Within hybrid DFT (HSE06), RaSr2Se3 (space group P-3m1) (+2% biaxial strain in the (11-20) plane, other dimensions held) is found to have a calculated smallest direct gap of 3.337 eV.

MgGaAl (space group I4mm) was studied in PET-MAD-S 1.6 (machine-learned potential), where its lowest optical phonon at the zone centre (negative if imaginary) equals 106.4 cm⁻¹.